compound, symmetry, case, theory, remark, result
clean Ge(111)-(2×2) with adatoms, -, "reaction GeH3CH3(g) → GeH2CH3* + H* (dissociative adsorption; GeH2CH3 goes to the Ge rest atom and H to the Ge adatom) at an adatom and the nearest rest atom (bare Ge and bare Ge), in-plane supercell area 1.66 nm²", transition-state theory on r²SCAN+rVV10, this method missed its lab check on barriers; a lower path may exist, "log10 r (r in s⁻¹ per free site), from the gas phase at 1 Torr and 300 °C -2.7; log10 r (r in s⁻¹ per free site), from the gas phase at 1 Torr and 400 °C -2.1; log10 r (r in s⁻¹ per free site), from the gas phase at 1 Torr and 500 °C -1.6; log k (base 10, s⁻¹) referenced to the adsorbed state, T = 300 °C 4.7; log k (base 10, s⁻¹) referenced to the adsorbed state, T = 400 °C 5.6; log k (base 10, s⁻¹) referenced to the adsorbed state, T = 500 °C 6.3"
nickel monosilicide (NiSi), Pnma, "As_Si–O_Ni pair with O off-center, MnP-type, supercell with 96 lattice sites", PBEsol on rescaled r²SCAN geometries, "not checked against measurements; may include binding to the vacancy beside O; only an order of magnitude, with no vibrational entropy", "equilibrium log₁₀[c_pair/(c_1 c_2)] in dilute solution at 100 °C (c_1 and c_2 for unpaired atoms, all concentrations per host atom) 7.0; equilibrium log₁₀[c_pair/(c_1 c_2)] in dilute solution at 400 °C (c_1 and c_2 for unpaired atoms, all concentrations per host atom) 4.0"
HfSiO4, I41/amd, "Fe on Hf's site, net spin 5 μB at charge -1 and 4 μB at charge -2", r²SCAN, this method missed its lab check, transition level ε(-/2-) measured from the VBM 3.61 eV; transition level ε(-/2-) measured down from the CBM 2.38 eV
"hydroxylated (1̄11) surface of monoclinic ZrO₂ (2.3 terminal OH/nm², 2.3 bridging OH/nm², 2.3 H₂O/nm²)", -, "Zn atom (in C2H5Zn; bonded to C, and to 3 O of the surface) of the adsorbed product of the step O-H* + ZnEt2 → O-ZnEt* + C2H6, adsorbed at an areal density of 0.75/nm²", PBEsol ΔSCF on r²SCAN+rVV10 geometries, not checked against measurements; the product may have lower forms, Zn 2p3/2 CLS relative to Zn with 2 C neighbors in gaseous Zn(C2H5)2 -2.30 eV
In adatom on single-layer 1T-PtSe₂, -, "adsorption only, no surface reaction", HSE06+D3(BJ)//r²SCAN+rVV10, the same calculation in r2SCAN+rVV10 missed its lab check, single-atom adsorption strength relative to the gas-phase atom (higher = more strongly bound) 1.83 eV
zinc-blende GaAs, F-43m, "interstitial Ru, net spin 1 μB at charge +1 and 2 μB at charge 0", DD-r²SCAN + one-dimensional multiphonon theory with HSE06 coupling, "the carrier changes its orbital on the way; from an extrapolated curve; other routes probably dominate; such values missed their lab check badly, and real capture can be far faster", "direct multiphonon-emission cross section for valence-band hole capture at room temperature, q = 0 1.1e-20 cm²"
amorphous InGaZnO_x (In/Ga/Zn molar ratio 1/2/1), -, "O atom (bonded to 1 In, 1 Ga and 1 Zn; 2.53 Å from the defect) at interstitial H (charge -1; as a hydroxyl; nearest metals Ga at 2.3 Å, Ga at 2.3 Å, Zn at 2.8 Å, Zn at 3.0 Å and In at 3.0 Å)", HSE06 on r²SCAN geometries, "such values missed their lab check; a learned potential made the glass; metals trap two of the electrons, and in HSE06 such forms are almost never as stable as charge +1; includes a lasting rearrangement of the glass", ¹⁷O NMR quadrupolar coupling parameter C_Q 5.39 MHz
short-circuited W(110)/HfO₂(001)/W(110) capacitor with a polar Pca2_1 film, -, "8 cation planes thick, bcc W strained to fit the film, abrupt single-domain model, polarization counted from cubic fluorite, with 1/2 H added for each outermost cation at its top interface, polarized toward the top interface", RPBE on r²SCAN+rVV10 geometries, not checked against measurements, out-of-plane electric field E_film (negative if opposed to the polarization P) 1.8 MV/cm
amorphous SiO₂ with 4.1 OH/nm², -, "band of the O-C stretch of CH3 bonded to O (mixed with the Si-O stretch of O bonded to Hf and Si; the 3rd highest in wavenumber of 3 such; 2 modes per cell) at the reacting site before the step O-H* + O-Hf(OMe)3* → (O)2Hf(OMe)2* + MeOH (earlier: Hf(OMe)4 monomer binds at O-H and loses OMe as MeOH), 1.5 nm² per periodic cell", r²SCAN+rVV10, "one small patch, and a learned potential made the glass", average bond length for the stretching mode 1.427 Å; axial component of the bond's Cartesian interatomic force constant 20.3 eV/Å²; band composition (share of the assigned motion) 49 %
amorphous InGaZnO_x (In/Ga/Zn molar ratio 2/1/3), -, "Zn atom (with a share of the trapped electrons; neighbours O at 1.95, 2.02 and 2.03 Å; nearest metal Ga at 2.53 Å; 1.72 Å from the defect) at an O vacancy (charge 0; the missing O was bonded to 1 Ga and 3 Zn; nearest metals Ga at 1.6 Å, Zn at 1.7 Å, Zn at 1.9 Å, Zn at 2.4 Å and Zn at 3.4 Å)", HSE06 on r²SCAN geometries, "such values missed their lab check; a learned potential made the glass; the sign means little, as η is near 1", electric quadrupole interaction constant C_Q(⁶⁷Zn) -9.5 MHz; quadrupolar asymmetry parameter η_Q 1
reaction H₂O* + Cl* → HCl* + OH* on Al/Cu-terminated θ-CuAl₂(101), -, -, harmonic transition-state theory on r²SCAN+rVV10//rev-vdW-DF2, the same calculation in rev-vdW-DF2 missed its lab check on barriers, "base-10 logarithm of the per-site forward rate constant in s⁻¹ at 200 °C and unit coverages 5.7; base-10 logarithm of the per-site forward rate constant in s⁻¹ at 300 °C and unit coverages 6.9; base-10 logarithm of the per-site forward rate constant in s⁻¹ at 400 °C and unit coverages 7.8; lg(k_rev/s⁻¹) at 300 °C, site-normalised, unit coverages 11.9"
Si₀.₅Ge₀.₅(100)-2×1 with 1 ML of Cl (one on every dimer atom), -, "O atom (bonded to Ru, and to Si of the surface; one of 2 alike) of intact adsorbed RuO4, adsorbed at an areal density of 0.82/nm²", PBEsol ΔSCF on r²SCAN+rVV10 geometries, "its lab check passed, but had no case like this; one random arrangement of the alloy; at best metastable, as a reacted form is lower; a bond of the surface opens; less sure, as electrons probably drifted into a level that the hole pulls down", "O 1s core ionization energy (relative to the vacuum level of the surface with no adsorbate, calibrated using one experimental peak) 536.68 eV"